DFT results

compound  symmetry  system  theory  remark  result
fcc Cu(100) with a N coverage of 4.9 atoms/nm², randomly deposited and annealed  -  mean of 2 samples, 102 Å² surface cell  PBEsol + Boltzmann transport  the same calculation in r2SCAN missed its lab check; some of the deposited atoms didn't stay  non-specularity 1 − p of electron scattering (0 if specular) 0.654; one surface's contribution to (ρ − ρ_0)d in a thick film 7.51 μΩ cm nm
diamond (C)  -  arsenic at an interstitial site, charge +2, 1 unpaired electron, no free-carrier scattering, 1e20 defects/cm³  HSE06 (partly with r2SCAN force constants) + T-matrix and Boltzmann transport  the same calculation in r2SCAN missed its lab check on dopants that give free carriers; leaves out scattering by the defect's spin or reorientation; from a small supercell, whose images affect the defect strongly  300 K lattice thermal conductivity with phonon MFPs boundary-limited to 20 nm 56.3 W/(m·K); 300 K lattice thermal conductivity with phonon MFPs boundary-limited to 100 nm 128 W/(m·K); 300 K lattice thermal conductivity with phonon MFPs boundary-limited to 1000 nm 208 W/(m·K)
an extra Sr atom in amorphous InGaZnO4  -  Fermi level at mid-gap  HSE06 on r2SCAN geometries  not checked against measurements; a learned potential made the glass  thermodynamically stable charge state 2 e
amorphous In-Ga mixed oxide with a molar In-to-Ga ratio of 2:1  -  In atom (neighbours O at 2.06, 2.18, 2.21, 2.34 and 2.52 Å; H at 1.76 Å; nearest metal Ga at 3.25 Å; 1.76 Å from the defect) at interstitial H (charge -1; as H on metal; nearest metals In at 1.8 Å, In at 2.2 Å, Ga at 2.3 Å, In at 2.6 Å and Ga at 3.5 Å)  LAK on r2SCAN geometries  such values missed their lab check, which had only other elements; a learned potential made the glass; usually not the lowest form at this charge; the sign means little, as η is near 1  ¹¹⁵In nuclear quadrupole coupling constant (C_Q) -386 MHz; quadrupolar asymmetry parameter η_Q 0.96
α-quartz SiO2  P3221  magnesium incorporated on the silicon sublattice complexed with phosphorus incorporated on the silicon sublattice, charge 0, spin 1/2, about C1 symmetry, nucleus: Mg with 4 O at 1.83 to 1.99 Å, part of the defect, 1.99 Å from the atom with the most spin  DD-PBE0 on HSE06 geometries  HSE06, which gave the structure, may spread the hole too far  ²⁵Mg NQCC -16.7 MHz; spin density integrated over the atom's Voronoi cell -0.005 electrons
neutral N atom interacting with a neutral Co atom in vacuum  -  lowest electronic state found, classical scattering by the repulsive part of the potential, by centre-of-mass energy  scalar-relativistic LDA  not checked against measurements  MTCS at 100 eV 1.80 Å²; MTCS at 300 eV 1.09 Å²; MTCS at 1000 eV 0.547 Å²; MTCS at 3000 eV 0.231 Å²
the reaction Ru(C2H4)Cp(CO)2* → RuCp(CO)2* + C2H4* on Ru(10-15)  -  -  harmonic transition-state theory on optB88-vdW//rev-vdW-DF2  the same calculation in rev-vdW-DF2 missed its lab check on barriers; the saddle is mainly another motion than the bond's breaking  log₁₀ of the forward rate constant k_f (s⁻¹) at 200 °C 12.5; log₁₀ of the forward rate constant k_f (s⁻¹) at 300 °C 12.6; log₁₀ of the forward rate constant k_f (s⁻¹) at 400 °C 12.7; log10 of the reverse reaction rate per site in s⁻¹ at unit coverages and 300 °C 3.0
first transition state in the aqueous oxidation of the Ge-H bond of Ge(SiH3)F2-H (a cluster model of SiGe) by H2O2  -  3 further explicit waters, etchant at 1 mol/L, multistep oxidation; at this point: Ge-O forms and H transfer  B3LYP-D4/C-PCM  -  length of the Ge–H bond to the leaving group 1.531 Å; magnitude of the imaginary wavenumber 236 cm-1; length of the forming Ge–O bond 2.119 Å; entering group–reaction centre–leaving group angle 88 degrees
β-Si3N4  -  arsenic incorporated on the nitrogen sublattice, 6h N site, charge +2, As relaxed off the site, like an interstitial beside a vacancy  r²SCAN  -  length of each of the 2 shortest As–Si contacts, counting neighbors of As and of its unrelaxed position 2.31 Å; As–Si stretching force constant for the 2 nearest Si atoms among the neighbors of As and of its initial site 10.8 eV/Å²; 3rd shortest As–Si distance, counting neighbors of As and of its unrelaxed position 2.78 Å; As–Si stretching force constant for the 3rd nearest Si among the neighbors of As and of its initial site 3.9 eV/Å²
amorphous form of InGaZnO4  -  In atom (bonded to 5 O; 3.88 Å from the defect) at interstitial H (charge -1; as H on metal; nearest metals Ga at 1.6 Å, Zn at 1.8 Å, Zn at 2.9 Å, Ga at 3.1 Å and Zn at 3.5 Å)  LAK on r2SCAN geometries  such values missed their lab check, which had only other elements; a learned potential made the glass; usually not the lowest form at this charge; includes a lasting rearrangement of the glass  ¹¹⁵In nuclear quadrupole coupling constant (C_Q) 246 MHz
gaseous HfF3(NMe2)  -  name: (dimethylamido)trifluorohafnium  B2GP-PLYP-D3(BJ)//ωB97X-D3(BJ)  not checked against measurements; a structure keeps a stray imaginary mode  adiabatic IE 8.57 eV
amorphous Al2O3 with 7.2 OH/nm²  -  reaction O-H* + GaMe3 → O-GaMe2* + CH4 (GaMe3 = trimethylgallium) at a full inhibitor layer of aniline (bound by aniline + OH* → C6H6N* + H2O; 4.5 per nm²), 1.11 nm² cell, gas at 10 Pa  transition-state theory on rev-vdW-DF2//r2SCAN+rVV10  not checked against measurements; one patch of a glass that a learned potential made; the slab has a lower form; with estimated vibrations  Arrhenius activation energy of the surface reaction starting from the adsorbed state at 250 °C 1.47 eV; log10 of the forward rate constant from the adsorbed state (s⁻¹) at 250 °C -5.6; log10 of the rate constant of the reverse reaction in s⁻¹ at 250 °C 2.7; log10 of the reaction probability at 250 °C -19.4
MoF6(ads) on surface-fluorinated monoclinic-phase HfO2(-111) with 18.3 F per 100 Å²  -  coverage 0.76 per nm², intact  r2SCAN+rVV10  not checked against measurements; the surface is metastable, as it has a lower form; a bond of the surface opens  binding energy to the surface (negative if bound) -0.54 eV
P-for-Si substitution at the (113) twin interface in TiSi2 with the C54 structure  -  substituting for Si 1.6 Å from the boundary plane, one solute atom per 0.72 nm², with a the shortest axis and c the longest  r²SCAN  not checked against measurements  E_seg vs. substitutional solute in bulk TiSi2 (E_seg < 0: segregation favored) -0.02 eV
Ga–O bond cleavage in GaF2(H2O)-OGa(OH)2(H2O) (a cluster model of Ga2O3) by HCl in aqueous solution  -  3 further explicit waters, etchant at 1 mol/L, its parts already together, a path on which the metal first binds the new group  ωB97M-V/C-PCM//B3LYP-D4  this method missed its lab check; includes the metal's uptake of water; the metal may hold too few waters; forms with a further bridge, which can be much lower, were left out  complexation free energy at 25 °C (reactant complex minus separated reactants) -52.3 kJ/mol; Gibbs free energy of the first transition state (Ga-Cl bond formation) relative to the separated reactants at 25 °C -1.5 kJ/mol; Gibbs free energy of the intermediate (bond intact, new non-water ligand on the metal) relative to the separated reactants at 25 °C -51.7 kJ/mol; free energy of the second transition state (Ga–O bond breaking) relative to the isolated reactants at 25 °C -35.5 kJ/mol; Gibbs free energy of the product complex relative to the separated reactants at 25 °C -34.1 kJ/mol
aqueous conversion of [Hf(C4H3O6)(OH)3(H2O)]²⁻ (distorted octahedral, singlet, ligand bound by 1 alcohol O and 1 carboxyl O, protonated at alcohol O) to [Hf(C4H3O6)(OH)3]²⁻ (octahedral, singlet, ligand bound by 1 alcohol O and 2 carboxyl O, protonated at alcohol O)  -  balanced by liquid water; ligand, in any protonation state: L-tartrate  r2SCAN-D4/SMD//B3LYP-D4 with no outer waters  not checked against measurements  ΔG°(25 °C) -14.8 kJ/mol